DFT results

We ran r2SCAN on SnTi in contact with a-HfO2 (remark: a learned potential made the glass) and found that its work function of the parted electrode is 3.781 eV and its unrelaxed work of separation is 1.521 J/m².